tetragonal tungsten disilicide (1 0 1), slab thickness = 12.0 Å / LDA / electronic density of states near the Fermi level (within about 0.2 eV) 0.440 states/eV per atom
Fe2CoNiB2 (1 1 0) (space group Fmm2), slab thickness = 5.3 Å / LDA / electronic density of states near the Fermi level (within about 0.2 eV) 0.913 states/eV per atom / spin polarization near EF -31.99 %
Fe2CoMn (1 1 0) (space group P4/mmm), slab thickness = 3.9 Å / PBEsol / electronic density of states near the Fermi level (within about 0.2 eV) 1.425 states/eV per atom / spin polarization near EF -35.87 % / maximum site-projected spin moment 2.916 μ_B
HfTiN2 (10-10) (space group P-3m1), slab thickness = 7.9 Å / PBEsol / electronic density of states near the Fermi level (within about 0.2 eV) 0.398 states/eV per atom
ZrGeSb (1 0 1) (space group P4/nmm), slab thickness = 3.5 Å / LDA / electronic density of states near the Fermi level (within about 0.2 eV) 0.510 states/eV per atom
Ta3Ga2 (1 0 0) (space group P4/mbm), slab thickness = 10.3 Å / PBE / electronic density of states near the Fermi level (within about 0.2 eV) 0.665 states/eV per atom
MnP (manganese phosphide), slab cut parallel to the (100) plane, thickness of about 8 Å, with substitution of the outermost P by As / PBEsol / electronic density of states near the Fermi level (within about 0.2 eV) 0.847 states/eV per atom / spin polarization near EF -1.69 % / maximum site-projected spin moment 2.295 μ_B
ZrHfSi2 (space group P21/m), (010) surface, 7.5 Å film / r2SCAN / electronic density of states near the Fermi level (within about 0.2 eV) 0.406 states/eV per atom
half-Heusler DyNiSb / r2SCAN / electronic density of states near the Fermi level (within about 0.2 eV) 2.443 states/eV per atom / average vF 0.354 10⁵ m/s / spin polarization near EF -96.95 % / maximum site-projected spin moment 4.906 μ_B
TiNbAl4 (0 1 0) (space group Amm2), slab thickness = 5.9 Å / PBEsol / electronic density of states near the Fermi level (within about 0.2 eV) 0.771 states/eV per atom
In (space group I4/mmm), (101) surface, 16.2 Å film / PBEsol (remark: doubtful) / electronic density of states near the Fermi level (within about 0.2 eV) 0.482 states/eV per atom
FeAl (iron monoaluminide) (space group Pm-3m), (1 1 0) face, slab thickness = 6.1 Å / r2SCAN / electronic density of states near the Fermi level (within about 0.2 eV) 0.799 states/eV per atom / spin polarization near EF -50.00 % / maximum site-projected spin moment 2.596 μ_B
Li5Sn2 (space group R-3m) / LDA (VWN) / electronic density of states near the Fermi level (within about 0.2 eV) 0.177 states/eV per atom
ScAu2 (1 0 0) (space group I4/mmm), slab thickness = 8.8 Å / PW91 / electronic density of states near the Fermi level (within about 0.2 eV) 0.554 states/eV per atom
CoAg (space group P-6m2), (11-20) surface, 9.3 Å film / PBEsol / electronic density of states near the Fermi level (within about 0.2 eV) 1.193 states/eV per atom / spin polarization near EF -70.51 % / maximum site-projected spin moment 1.857 μ_B
Ba2IrO4 (space group I4/mmm), (001) surface, 19.6 Å film / optB88-vdW / electronic density of states near the Fermi level (within about 0.2 eV) 0.472 states/eV per atom
Pd4S (tetrapalladium sulfide) (space group P-42_1c), (1 0 0) face, slab thickness = 7.6 Å / r2SCAN / electronic density of states near the Fermi level (within about 0.2 eV) 0.552 states/eV per atom
NbMo5 (0 1 0) (space group Cmmm), slab thickness = 4.5 Å / PBEsol / electronic density of states near the Fermi level (within about 0.2 eV) 1.040 states/eV per atom
ZrC (zirconium carbide), slab cut parallel to the (001) plane, thickness of about 9 Å, with substitution of the outermost Zr by Nb / MS2 / electronic density of states near the Fermi level (within about 0.2 eV) 0.196 states/eV per atom
SnGe (10-10) (space group P6_3/mmc), slab thickness = 13.3 Å / PBEsol (remark: doubtful) / electronic density of states near the Fermi level (within about 0.2 eV) 0.450 states/eV per atom
TiVC2 (space group P4/mmm) / r2SCAN / electronic density of states near the Fermi level (within about 0.2 eV) 0.410 states/eV per atom / average vF 4.579 10⁵ m/s / isotropic shear modulus μ (Hill approximation) 212.1 GPa / Hill Young's modulus EH 511.5 GPa / elastic constant C11 565.3 GPa / elastic constant C12 165.6 GPa
PdTaNbS6 (space group Cm) / PBE+D3(BJ) / electronic density of states near the Fermi level (within about 0.2 eV) 0.161 states/eV per atom
SrMgScCd, slab cut parallel to the (110) plane, film thickness ~8 Å / LDA / electronic density of states near the Fermi level (within about 0.2 eV) 1.242 states/eV per atom
Fe2CoPd (space group P4/mmm), (110) surface, 5.7 Å film / LDA / electronic density of states near the Fermi level (within about 0.2 eV) 0.762 states/eV per atom / spin polarization near EF -57.80 % / maximum site-projected spin moment 2.860 μ_B
La2MnGa6 (1 1 1) (space group Fm-3m), slab thickness = 5.1 Å / PBEsol / electronic density of states near the Fermi level (within about 0.2 eV) 0.691 states/eV per atom / spin polarization near EF -13.31 % / maximum site-projected spin moment 2.300 μ_B
orthorhombic nickel germanide (1 0 0) (space group Pnma), slab thickness = 10.6 Å / r2SCAN / electronic density of states near the Fermi level (within about 0.2 eV) 0.423 states/eV per atom
TaNbN2, (10-10) film, about 10 Å thick, with P for the outermost N / PBE / electronic density of states near the Fermi level (within about 0.2 eV) 0.462 states/eV per atom
PdAuSn8 (0 1 0) (space group C222), slab thickness = 17.7 Å / RPBE / electronic density of states near the Fermi level (within about 0.2 eV) 0.460 states/eV per atom
Fe3Co2Ni (1 1 0) (space group P4/mmm), slab thickness = 8.0 Å / PBEsol / electronic density of states near the Fermi level (within about 0.2 eV) 0.723 states/eV per atom / spin polarization near EF -57.03 % / maximum site-projected spin moment 2.893 μ_B
InSb (indium antimonide) (space group Imm2), (1 0 0) face, slab thickness = 11.2 Å / PBE (remark: doubtful) / electronic density of states near the Fermi level (within about 0.2 eV) 0.436 states/eV per atom
δ-NbNi3 / LDA / electronic density of states near the Fermi level (within about 0.2 eV) 0.648 states/eV per atom
YBr (space group P-3m1), sheet, 3 layers / vdW-DF / electronic density of states near the Fermi level (within about 0.2 eV) 1.429 states/eV per atom